Mn<sub>3</sub>Co<sub>2</sub>Ge<sub>5</sub> (space group No. 10) was studied in DFT (r2SCAN), where its formation energy per atom equals -0.1 eV/atom. LaTh3Fe8Ge8 (space group P4/mmm) (double counting: fixed, bands: pbesol, kelvin: 600) was studied in PBEsol+DMFT at 600 K with a fixed double counting, paramagnetic, where its calculated paramagnetic-phase band gap from dynamical mean-field theory equals 0.0 eV, its DMFT mass enhancement 1/Z equals 2.99, its Sommerfeld parameter γ per f.u. in dynamical mean-field theory (DMFT) equals 211.3 mJ/(mol K²), its max. long-lived local moment m<sub>z</sub> (DMFT, PM phase) equals 1.54 Bohr magnetons and its highest DMFT-calculated instantaneous local moment along the quantization axis equals 2.24 Bohr magnetons. Within DFT (r2SCAN), the (100) surface of TiMo (space group No. 221) is found to have a surface formation energy of 2.2 J m-2. Within DFT (r2SCAN), LaGa3O3 (space group Pmma) is found to have a calculated band gap of 0.0 eV. LiTi<sub>2</sub>O<sub>4</sub> (space group No. 74) was studied in r²SCAN+U (remark: not an altermagnet), where its maximum spin polarization of the current over all directions equals 0.00 %, its max. AM spin splitting equals 0.00 eV and its mean altermagnetic spin-splitting energy ⟨ΔE⟩ equals 0.000 eV. Within DFT (r2SCAN), VPd<sub>2</sub> (space group No. 15) is found to have a B<sub>0</sub> of 174 GPa. Within DFT-PBEsol, CrTiNb<sub>8</sub>O<sub>7</sub> (space group No. 123) is found to have a B<sub>0</sub> of 238 GPa. Within r²SCAN+rVV10, V3AlBi (space group P21/m) is found to have a calculated band gap of 0.0 eV.